Simulation summary

Crystal, Symmetry, Case, Functional, Remark, Smallest-magnitude principal value of the ¹⁷O hyperfine tensor [MHz], ¹⁷O HFC principal value Aii (second largest in magnitude) [MHz], Largest-magnitude principal value of the ¹⁷O hyperfine tensor [MHz], Core spin-polarisation contribution to A_iso(¹⁷O) [MHz]
baddeleyite-type HfO2, -, "Br replacing O (Br_O), charge 0, spin 1/2, on the O site with 3 Hf at a mean 2.08 Å, about C1 symmetry, nucleus: O with 4 Hf at 2.08 to 2.29 Å, 2.08 Å from the atom with the most spin", HSE06, -, 6.48, 9.12, -13.4, 3.35
baddeleyite (ZrO2), -, "Ni replacing Zr (Ni_Zr), charge +2, spin 1, about C1 symmetry, nucleus: O with 3 Zr at 2.06 to 2.14 Å, 4.73 Å from the atom with the most spin", HSE06, "a lower, rearranged state exists", 0.82, 1.01, -16.0, 4.74
α-Al2O3, R-3c, "C on O's site next to C on O's site, charge 0, spin 1, about C1 symmetry, nucleus: O with 4 Al at 1.83 to 2.06 Å, 3.48 Å from the atom with the most spin", HSE06, -, -7.31, -7.36, -12.9, 1.23
β-Ga2O3, C2/m, "Li on Ga's site next to Zr on Ga's site, charge +1, spin 1, on the Ga site with 4 O at a mean 1.84 Å and the Ga site with 6 O at a mean 2.00 Å, about C1 symmetry, nucleus: O with 2 Ga at 1.89 to 2.01 Å and 1 Li at 1.92 Å, 2.99 Å from the atom with the most spin", HSE06, -, 33.9, 34.7, -157, 54.5
alpha-quartz SiO2, -, "Al–Li defect pair (Al_Si–Li_i), charge -1, spin 1/2, about C1 symmetry, nucleus: O with 2 Si at 1.60 to 1.63 Å, 3.63 Å from the atom with the most spin", HSE06, this charge is never the stable one, -24.2, -24.5, -36.6, 2.62